Formula & System & Method & Remark & Result \\
\hline
Al_Ti substitution in the TiN(001)/amorphous HfO2/TiN(001) sandwich containing 5.2 extra O per nm² & 0.9 Å from the outermost electrode layer at interface 1, site with 5 N + 1 O nearest neighbours, areal density 8.6×10¹³ cm⁻² & DFT (PBEsol) & one site in one model; the defect moves or rebonds away from this site; includes another atom's leaving its site; includes a wider rearrangement of the stack; not checked against measurements & formation enthalpy at the electrode's Fermi energy, relative to fcc Al and hcp Ti metals 1.07 eV \\
C_O substitution in the Ru(0001)/amorphous SiO2/Ru(0001) sandwich containing 1.1 extra O per nm² & 1.1 Å from the outermost electrode layer at interface 1, site with 1 Ru + 1 Si nearest neighbours, areal density 10.5×10¹³ cm⁻² & DFT (PBEsol) & one site in one model; the defect moves or rebonds away from this site; not checked against measurements & ΔEf at the electrode Fermi energy (reference states: graphite, O2 molecule) 3.26 eV \\
Al_Si substitution in the TaN(001)/amorphous SiO2/TaN(001) sandwich containing 4.0 extra O per nm² & interface 1, a-SiO2 side, 9.5 Å from the electrode's surface plane, site bonded to 4 O, 8.0×10¹³ /cm² & HSE06 hybrid DFT & one site in one model; includes another atom's leaving its site; includes a wider rearrangement of the stack; a lone defect's would differ; a hybrid's energy for a metal is a doubtful reference; not checked against measurements & formation energy at the electrode's Fermi level (against fcc Al and Si) 0.11 eV \\
C on O's site in a stack of amorphous SiO2 between Mo(110) electrodes with 1.8 more O per nm² & 9.0 Å from the electrode's outer plane at interface 1, in the amorphous SiO2, at a site bonded to 2 Si, 8.9×10¹³ per cm² & HSE06 hybrid DFT & one site in one model; includes a wider rearrangement of the stack; not checked against measurements & ΔEf at the electrode Fermi energy (reference states: graphite, O2 molecule) 8.04 eV \\
V_O in a TiN(001)-electrode stack of amorphous Al2O3 & interface 1, a-Al2O3 side, 7.1 Å from the electrode's surface plane, site bonded to 3 Al, 8.6×10¹³ /cm² & HSE06 hybrid DFT & one site in one model; includes a wider rearrangement of the stack; not checked against measurements & E_f(EF,electrode) relative to molecular O2 4.81 eV; energy change for transferring the O from this site into the electrode in place of an inner N, which shifts towards or into the interface (negative when favourable) 5.67 eV; scavenging energy for moving this site's O into an existing N vacancy in the electrode (negative = favourable) 0.79 eV; O transfer energy from this site to the nearer interface (negative = favourable) -0.23 eV \\
interstitial O in a stack of monoclinic HfO2(010) between W(110) electrodes with 5.6 more O per nm² & sheet concentration of 9.4×10¹³ cm⁻² in monoclinic-phase HfO2, located 9.7 Å from the electrode's outer atomic plane at interface 1 & r2SCAN meta-GGA & one site in one model; includes a wider rearrangement of the stack; a lone defect's would differ; only one void was searched; not checked against measurements & E_f(EF,electrode) relative to molecular O2 -1.47 eV \\
interstitial N in a stack of monoclinic HfO2(001) sandwiched between TaN(001) electrodes & 2.2 Å from the outermost electrode layer at interface 1, areal density 7.5×10¹³ cm⁻² & DFT (PBEsol) & one site in one model; includes another atom's leaving its site; includes a wider rearrangement of the stack; not checked against measurements & E_f(EF,electrode) relative to molecular N2 -3.73 eV \\
N on O's site in a stack of amorphous HfO2 and amorphous SiO2 between TiN(001) electrodes with 1.7 more O per nm² & at interface 1 (electrode/amorphous HfO2), 2.0 Å from the electrode's outer plane, bonded to 2 Hf and 1 Ti, 8.6×10¹³ per cm² & HSE06 hybrid DFT & one site in one model; not checked against measurements & E_f at the electrode's EF (N2 and O2 molecule references) 3.33 eV \\
O_i in a TiN(001)/a-SiO2/TiN(001) stack with 1.7 extra O atoms/nm² & 2.0 Å from the outermost electrode layer at interface 1, areal density 8.6×10¹³ cm⁻² & LAK & one site in one model; not checked against measurements & E_f(EF,electrode) relative to molecular O2 -3.99 eV \\
Al on Ru's site in a stack of amorphous HfO2 between Ru(0001) electrodes & electrode termination layer at interface 1, bonded to 1 Hf and 9 Ru atoms, sheet density 10.5×10¹³/cm² & LAK & one site in one model; not checked against measurements & formation enthalpy at the electrode's Fermi energy, relative to fcc Al and hcp Ru metals -1.17 eV \\
Cl in place of O in a stack of (010) monoclinic ZrO2 between (001) TiN electrodes & 2.3 Å from the outermost electrode layer at interface 1, site with 1 Ti + 2 Zr nearest neighbours, areal density 9.2×10¹³ cm⁻² & HSE06 hybrid DFT & one site in one model; includes another atom's leaving its site; not checked against measurements & E_f at the electrode's EF (Cl2 and O2 molecule references) 4.47 eV \\
interstitial H in the stack Mo(110)/amorphous Al2O3/Mo(110), with 6.2 additional O/nm² & interface 1, 6.8 Å from the electrode's outermost plane, within the amorphous Al2O3, 8.9×10¹³ per cm² & LAK & one site in one model; a lone defect's would differ; only one void was searched; not checked against measurements & E_f(EF,electrode) relative to molecular H2 0.40 eV \\
Si on Hf's site in a stack of monoclinic HfO2(010) between Mo(110) electrodes & 2.9 Å from the electrode's outer plane at interface 1, at a site bonded to 1 Mo + 5 O, 9.4×10¹³ per cm² & LAK & one site in one model; includes another atom's leaving its site; not checked against measurements & defect formation energy at the Fermi level of the electrode, relative to Si and hcp Hf 3.13 eV \\
N_O substitution in the W(110)/amorphous SiO2/W(110) sandwich containing 1.8 extra O per nm² & interface 1, a-SiO2 side, 9.2 Å from the electrode's surface plane, site bonded to 2 Si, 8.8×10¹³ /cm² & r2SCAN meta-GGA & one site in one model; a lone defect's would differ; not checked against measurements & E_f at the electrode's EF (N2 and O2 molecule references) 4.47 eV \\
interstitial C in a stack of orthorhombic Hf0.5Zr0.5O2 between TiN(111) electrodes with 5.6 more O per nm² & 1.4 Å from the outermost electrode layer at interface 1, areal density 6.3×10¹³ cm⁻² & DFT (PBEsol) & one site in one model; the defect moves or rebonds away from this site; not checked against measurements & formation energy at the electrode's Fermi level (against graphite) -0.60 eV \\
interstitial O in a stack of monoclinic HfO2(010) between Pt(111) electrodes & 1.9 Å from the electrode's outer plane at interface 2, 9.4×10¹³ per cm² & r2SCAN meta-GGA & one site in one model; not checked against measurements & E_f(EF,electrode) relative to molecular O2 -2.73 eV \\
La_Ta substitution in the TaN(001)/amorphous Al2O3/TaN(001) sandwich containing 4.8 extra O per nm² & 0.8 Å from the outermost electrode layer at interface 1, site with 5 N + 1 O nearest neighbours, areal density 8.0×10¹³ cm⁻² & HSE06 hybrid DFT & one site in one model; includes a wider rearrangement of the stack; a hybrid's energy for a metal is a doubtful reference; not checked against measurements & formation energy at the electrode's Fermi level (against double hcp La and bcc Ta) -1.66 eV \\
interstitial H in a stack of monoclinic HfO2(001) sandwiched between TaC(001) electrodes & 1.9 Å from the outermost electrode layer at interface 1, areal density 7.5×10¹³ cm⁻² & r2SCAN meta-GGA & one site in one model; not checked against measurements & E_f(EF,electrode) relative to molecular H2 -0.17 eV \\
interstitial F in a stack of monoclinic HfO2(001) between Ti3AlC(001) electrodes & 4.1 Å inside the electrode from interface 1, 7.5×10¹³ per cm² & HSE06 hybrid DFT & one site in one model; run without spin; not checked against measurements & E_f(EF,electrode) relative to molecular F2 -2.16 eV \\
interstitial H in a stack of orthorhombic Hf0.5Zr0.5O2 between W(001) electrodes & 1.5 Å from the electrode's outer plane at interface 2, 7.5×10¹³ per cm² & LAK & one site in one model; not checked against measurements & E_f(EF,electrode) relative to molecular H2 -0.85 eV \\
V_O in TiN(001)/a-Ta2O5/TiN(001) with 5.2×10¹⁴ cm⁻² extra O & 1.9 Å from the outermost electrode layer at interface 2, site with 1 Ta + 1 Ti nearest neighbours, areal density 8.6×10¹³ cm⁻² & r2SCAN meta-GGA & one site in one model; only metastable here; not checked against measurements & E_f(EF,electrode) relative to molecular O2 3.18 eV; energy change for transferring the O from this site into the electrode in place of an inner N, which shifts towards or into the interface (negative when favourable) 3.35 eV; scavenging energy for moving this site's O into an existing N vacancy in the electrode (negative = favourable) -1.54 eV; O transfer energy from this site to the nearer interface (negative = favourable) 0.27 eV \\